Computed values

With r²SCANh, we obtain for triclinic PdSb32O47 (#1) a calculated band gap of 1.91 eV.

Calculations on Al2CrSe4 (C2/m) with r²SCAN+rVV10 yield a formation energy of -0.88 eV per atom.

With DFT-r2SCAN, we obtain for ErHfN2 (Fd-3m) a formation energy of -2.05 eV per atom.

Calculations on triclinic CuIn5Al4F30 (#2) with r²SCAN+rVV10 yield a largest atomic moment of 1.24 μB, a magnetisation of 0.00 T and a lead of parallel spins over the best other order of -1 meV per magnetic atom.

In the lab, GaS (hexagonal, P63/mmc) shows a density of 3.75 g/cm³. Calculations on orthorhombic GaS (#58) with DFT-r2SCAN yield a density of 3.70 g/cm³, an energy above competing phases of 66 meV/atom and a cohesive energy of 3.61 eV/atom.

Calculations on tetragonal Au2InAlS4 (#121) with r²SCAN+rVV10 yield a formation energy of -0.51 eV per atom.

Calculations on cubic Ti4Co7Si4 (#215) with DFT-r2SCAN yield a largest atomic moment of 1.22 μB, a magnetisation of 0.33 T, a size of the spin polarisation at Fermi level of 64 % and a lead of parallel spins over the best other order of 25 meV per magnetic atom.

Calculations on monoclinic C3H6B5P5O20 (#4) with HSEsol yield a magnetic moment of 0.00 μB per atom.